Computed values

Q: What does evGW@r²SCAN give for Ga2In4P5As (P3m1)?
A: The calculated Eg is 1.06 eV.